Calculations on Mn1 Na2 Sc1 Te4 in No. 10 with HSE06 yield a calculated band gap of 0.0 eV.

Calculations on B2 Co2 N3 Sc3 in No. 139 with r2SCAN yield a nearest neighbours (B–N) of 1.48 Å, a nearest neighbours (Co–B) of 2.01 Å and a nearest neighbours (Sc–N) of 2.13 Å.